Compound	Space group	Case	Functional	Remark	Result	lab value
Sn2Al3RhSc3	No. 189	-	SevenNet-0 (machine-learned potential)	-	shear modulus (Hill average) 18.45 GPa; Young's modulus (Hill average) 50.84 GPa; elastic constant C11 80.33 GPa; elastic constant C12 58.07 GPa; elastic constant C13 57.39 GPa; elastic constant C33 132.0 GPa	-
RhPt2Zn	Cmmm	neutral Pt vacancy, 32-atom cell, from the pure elements	GGA-PBEsol	-	formation energy 2.06 eV	-
ZrPd2Ag	P4/mmm	neutral Zr-on-Pd antisite, 32-atom cell, from the pure elements	r²SCAN	-	formation energy 2.22 eV	-
ordered PtS0.2Se0.8Te	No. 156	neutral vacant Se site (site 2 of 4), 45-atom cell, μi = μi(pure element)	PET-OMat-S (machine-learned potential)	doubtful: it includes the strain energy of another functional's geometry	formation energy 1.34 eV	-
LiK2Sb	No. 63	neutral interstitial Li, 32-atom host supercell	MS-PBEl	doubtful: the moment doesn't fit the electron count, so bands are partly filled on this k-mesh	net spin moment of the cell 0.750 μB; largest spin moment on one atom 0.020 μB	-
Rh2TaMg (110) surface	No. 123	6.4 Å thick film	HSE06	doubtful: it includes the strain energy of another functional's geometry	surface energy 1.94 J/m²	-
Ge3Si6C	No. 44	neutral vacant Si site (site 4 of 6), 50-atom cell, μi = μi(pure element)	r²SCAN+SOC	doubtful: it includes the strain energy of another functional's geometry	formation energy 2.14 eV	-
Mn3PtS8	R-3m	-	rVV10	-	formation energy -0.61 eV per atom	-
beta-cristobalite SiO2	No. 122	substitutional Te on the Si site, 1 in every 8 substituted	LDA	-	calculated widest gap near the Fermi level 4.013 eV; calculated gap between filled and empty levels 4.013 eV	undoped SiO2 (phase not stated): band gap = 8.95 eV
Al8Ti	No. 139	-	EAM (force field)	-	volume 16.5 Å³ per atom	-
ordered Mg0.25Zn0.75S	No. 121	substitutional Se on the S site, 1 in every 16 substituted	HSE06	-	calculated gap between filled and empty levels 3.540 eV	-
Ca2GeP2	No. 36	neutral Ca antisite on the Ge site, 30-atom cell, μi = μi(pure element)	GGA-PBEsol	-	formation energy -0.58 eV	-
AlLa5Mg4 (110) surface	No. 123	8.2 Å thick film	PET-OMat-S (machine-learned potential)	-	surface energy 0.70 J/m²	-
La4Ag2O	I4/mmm	(001) surface, 15.1 Å film	r²SCAN	-	work function 2.29 eV	-
Y5S7	No. 12	substitutional Se on the S site (site 2 of 4), 1 in every 21 substituted	r²SCAN+rVV10	-	density of states within about 0.4 eV of the Fermi level 0.160 states/eV per atom	-
Zn2BaO3	No. 71	substitutional In on the Zn site, In doping level: 10%	r²SCAN	-	lattice constant a 3.547 Å; lattice constant b 4.340 Å; lattice constant c 10.67 Å; mean distance from the doped site to its 5 nearest neighbours 2.156 Å; change in volume per atom 3.128 %	-
NiTa2O6	P42/mnm	Sc substituting for Ni, 1 in 4	r²SCAN	doubtful: two programs disagree under PBEsol	calculated widest gap near the Fermi level 1.844 eV; calculated gap between filled and empty levels 0.000 eV	-
PdLaGe2Si (100) surface	No. 107	11.1 Å thick film	HSE06	-	work function 3.90 eV	-
MgYCu2	Fm-3m	(110) surface, 9.3 Å film	r²SCAN+D3(BJ)+SOC	-	surface energy 1.40 J/m²	-
NbS	No. 164	substitutional vanadium on the Nb site, 1 in every 18 substituted	HSE06	-	density of states within about 0.4 eV of the Fermi level 0.503 states/eV per atom	-
In8P7Sb	R3m	neutral Sb-on-P antisite (site 6 of 7), 48-atom cell, from the pure elements	r²SCAN	-	formation energy 0.49 eV	-
Te3As4	No. 166	substitutional P on the As site (3-fold site), 1 in every 16 substituted	SevenNet-0 (machine-learned potential)	doubtful: it includes the strain energy of another functional's geometry	substitution energy 0.37 eV	-
Ga2Te5	No. 87	substitutional Mg on the Te site (4-fold site), 1 in every 40 substituted	SevenNet-0 (machine-learned potential)	-	substitution energy -1.13 eV	-
AgCuCd2Ti8	No. 25	-	r²SCAN	doubtful: the cell and its end members may not have kept one structure	energy of mixing from Ti4CdAg and Ti4CdCu in the Pmmn structure 5.130 meV/atom	-
ZrMoS2Te2	P3m1	In substituting for Mo, 1 in 4	r²SCAN+rVV10	-	density of states within about 0.4 eV of the Fermi level 0.493 states/eV per atom	-
Y2RuNi	P4/mmm	(110) surface, 7.1 Å film	HSE06	doubtful: it includes the strain energy of another functional's geometry	surface energy 1.60 J/m²	-
Au2CuAg5	No. 25	-	r²SCAN	-	density 12.38 g/cm³; mean distance to the nearest neighbour 2.801 Å; lattice constant a 2.907 Å; lattice constant b 5.831 Å; lattice constant c 7.884 Å; mean distance from Cu to its 11 nearest neighbours 2.808 Å	-
ordered Na2AgI0.5Cl2.5	No. 12	-	HSE06	-	calculated band gap 3.49 eV	-
HgCd4MgS6	No. 8	neutral Hg antisite on the Cd site (site 1 of 4), 36-atom cell, μi = μi(pure element)	HSE06	-	formation energy 1.10 eV	-
Al3NiPtRh	No. 99	-	r²SCAN	-	density of states within about 0.2 eV of the Fermi level 0.345 states/eV per atom	-
Co4Zn	I4/m	(110) surface, 7.8 Å film	r²SCAN	-	work function 4.43 eV	-
PtCuSb (110) surface	No. 216	10.7 Å thick film	HSEsol	-	calculated band gap 0.00 eV	-